First-principles data

## non-crystalline In–Ga–Zn oxide with [In]:[Ga]:[Zn] = 2:1:1, O atom (bonded to 3 In and 1 Ga; 3.67 Å from the defect) at an O vacancy holding two H (charge 0; as two H on metals; the missing O was bonded to 2 In and 2 Zn; nearest metals Zn at 2.0 Å, In at 2.1 Å, In at 2.2 Å, Zn at 2.5 Å and Zn at 3.4 Å)
DFT-r2SCAN results
remark: such values missed their lab check; a learned potential made the glass
¹⁷O C_Q: 3.26 MHz
electric field gradient asymmetry parameter: 0.15

## amorphous In-Ga-Zn oxide (In:Ga:Zn = 3:1:2), O atom (bonded to 3 In and 1 Zn; 2.90 Å from the defect) at interstitial H (charge -1; as a hydroxyl; nearest metals Zn at 2.3 Å, Zn at 2.5 Å, In at 2.8 Å, In at 2.8 Å and Zn at 2.9 Å)
HSE06 on r2SCAN geometries results
remark: such values missed their lab check; a learned potential made the glass; it may ionize in a larger cell; metals trap two of the electrons, and in HSE06 such forms are almost never as stable as charge +1; the sign means little, as η is near 1
¹⁷O C_Q: 3.20 MHz

## non-crystalline In–Ga–Zn oxide with [In]:[Ga]:[Zn] = 2:2:1, O atom (bonded to 2 In and 1 Ga at 1.84 to 2.16 Å), pristine, quenched model 4
HSE06 on r2SCAN geometries results
remark: such values missed their lab check; a learned potential made the glass
¹⁷O C_Q: 4.91 MHz

## amorphous Ga2O3, O atom (bonded to 3 Ga; 3.52 Å from the defect) at interstitial H (charge -1; as H on metal; nearest metals Ga at 1.5 Å, Ga at 3.0 Å, Ga at 3.1 Å, Ga at 3.1 Å and Ga at 3.2 Å)
DFT-r2SCAN results
remark: such values missed their lab check; a learned potential made the glass; usually not the lowest form at this charge; the sign means little, as η is near 1
¹⁷O C_Q: 4.51 MHz
electric field gradient asymmetry parameter: 0.94

## non-crystalline In–Ga–Zn oxide with [In]:[Ga]:[Zn] = 1:3:2, O atom (bonded to 2 In and 2 Ga; 3.36 Å from the defect) at interstitial H (charge -1; as H on metal; nearest metals Ga at 1.5 Å, Zn at 2.6 Å, Ga at 3.0 Å, Ga at 3.0 Å and Ga at 3.1 Å)
LAK on r2SCAN geometries results
remark: such values missed their lab check; a learned potential made the glass; usually not the lowest form at this charge
¹⁷O C_Q: -0.50 MHz

## low-density a-InGaZnO4 (ρ = 5.24 g/cm³), O atom (bonded to 1 In, 1 Ga and 1 Zn at 1.85 to 2.21 Å), pristine, quenched model 6
LAK on r2SCAN geometries results
remark: such values missed their lab check; a learned potential made the glass
¹⁷O C_Q: 4.48 MHz

## a-In-Zn-O (cation ratio In:Zn = 2:1), O atom (bonded to 2 In and 1 Zn; to 3 In and 1 Zn without the defect; 3.19 Å from the defect) at an O vacancy (charge 0; the missing O was bonded to 3 In and 1 Zn; nearest metals In at 1.7 Å, Zn at 1.8 Å, In at 2.2 Å, In at 3.0 Å and In at 3.3 Å)
LAK on r2SCAN geometries results
remark: such values missed their lab check; a learned potential made the glass; it may ionize in a larger cell
¹⁷O C_Q: -1.40 MHz

## non-crystalline In–Ga–Zn oxide with [In]:[Ga]:[Zn] = 4:2:3, O atom (bonded to 1 In and 2 Zn; 3.71 Å from the defect) at an O vacancy holding one H (charge -1; as H on metal; the missing O was bonded to 2 In and 2 Zn; nearest metals Zn at 1.8 Å, Zn at 1.9 Å, In at 2.1 Å, In at 2.5 Å and Zn at 3.6 Å)
HSE06 on r2SCAN geometries results
remark: such values missed their lab check; a learned potential made the glass; it may ionize in a larger cell; metals trap two of the electrons, and in HSE06 such forms are almost never as stable as charge +1
¹⁷O C_Q: 5.26 MHz

## non-crystalline In–Ga–Zn oxide with [In]:[Ga]:[Zn] = 2:1:2, O atom (bonded to 2 In and 1 Ga; 2.06 Å from the defect) at an O vacancy (charge +2; the missing O was bonded to 1 Ga and 3 Zn; nearest metals Ga at 1.8 Å, Zn at 2.0 Å, Zn at 2.2 Å, Zn at 2.7 Å and In at 3.6 Å)
LAK on r2SCAN geometries results
remark: such values missed their lab check; a learned potential made the glass
¹⁷O C_Q: 4.43 MHz

## non-crystalline In–Ga–Zn oxide with [In]:[Ga]:[Zn] = 4:1:1, O atom (bonded to 2 In and 2 Ga; 3.40 Å from the defect) at interstitial H (charge +1; as a hydroxyl; nearest metals In at 2.7 Å, Ga at 2.7 Å, In at 2.7 Å, In at 2.8 Å and In at 2.9 Å)
DFT-r2SCAN results
remark: such values missed their lab check; a learned potential made the glass
¹⁷O C_Q: 2.84 MHz
electric field gradient asymmetry parameter: 0.25

## non-crystalline In–Ga–Zn oxide with [In]:[Ga]:[Zn] = 10:1:1, O atom (bonded to 3 In and 1 Ga; 3.51 Å from the defect) at an O vacancy (charge +2; the missing O was bonded to 4 In; nearest metals In at 2.1 Å, In at 2.4 Å, In at 2.6 Å, In at 2.6 Å and Zn at 3.4 Å)
DFT-r2SCAN results
remark: such values missed their lab check; a learned potential made the glass; the sign means little, as η is near 1
¹⁷O C_Q: -2.25 MHz
electric field gradient asymmetry parameter: 0.91

## non-crystalline In–Ga–Zn oxide with [In]:[Ga]:[Zn] = 1:1:2, O atom (bonded to 2 In, 1 Ga and 1 Zn at 1.85 to 2.38 Å), pristine, quenched model 5
r2SCAN with semicore states results
remark: such values missed their lab check; a learned potential made the glass
¹⁷O C_Q: 3.42 MHz

## non-crystalline In–Ga–Zn oxide with [In]:[Ga]:[Zn] = 3:2:1, O atom (bonded to 2 In and 1 Ga at 1.86 to 2.11 Å) (the lower in coupling of 2 such), pristine, quenched model 2
r2SCAN with semicore states results
remark: such values missed their lab check; a learned potential made the glass
¹⁷O C_Q: 5.24 MHz

## non-crystalline In–Ga–Zn oxide with [In]:[Ga]:[Zn] = 1:3:6, O atom (bonded to 1 In, 1 Ga and 2 Zn; 3.26 Å from the defect) at an O vacancy (charge 0; the missing O was bonded to 1 In, 1 Ga and 2 Zn; nearest metals Ga at 1.7 Å, Zn at 1.7 Å, Zn at 1.9 Å, In at 2.8 Å and Ga at 3.5 Å)
HSE06 on r2SCAN geometries results
remark: such values missed their lab check; a learned potential made the glass
¹⁷O C_Q: -2.39 MHz

## a-In-Ga-O (cation ratio In:Ga = 3:1), O atom (bonded to 3 In; to 4 In without the defect; 3.07 Å from the defect) at an O vacancy holding two H (charge +2; as one H on metal and a hydroxyl; the missing O was bonded to 3 In; nearest metals In at 1.8 Å, In at 2.2 Å, In at 2.3 Å, In at 3.7 Å and In at 3.7 Å)
LAK on r2SCAN geometries results
remark: such values missed their lab check; a learned potential made the glass; the sign means little, as η is near 1
¹⁷O C_Q: 2.55 MHz

## a-In-Zn-O (cation ratio In:Zn = 1:3), O atom (bonded to 2 In and 2 Zn at 1.99 to 2.18 Å) (the lower in coupling of 2 such), pristine, quenched model 3
r2SCAN with semicore states results
remark: such values missed their lab check; a learned potential made the glass
¹⁷O C_Q: -1.88 MHz